Compound	Space group	Case	Theory	Remark	Result
cubic BaFeO<sub>3</sub>	-	-	PBEsol	-	density of states within about 0.4 eV of the Fermi level 0.252 states/eV per atom; spin polarisation near the Fermi level -23.11 %; largest spin moment on one atom 2.778 μB
tetragonal CaPt<sub>3</sub>P	I4mm, tetragonal	-	HSE06	-	density of states within about 0.4 eV of the Fermi level 0.420 states/eV per atom
Ba2MgAu6Si	R-3m	(11-20) surface, 10.1 Å film	r²SCAN+SOC	doubtful: it includes the strain energy of another functional's geometry	surface energy 0.69 J/m²
chalcopyrite AgAlSe<sub>2</sub>	-	Se-site Sb (Sb<sub>Se</sub>), site fraction 1/16	BLYP	-	net spin moment of the cell 0.999 μB; largest spin moment on one atom 0.220 μB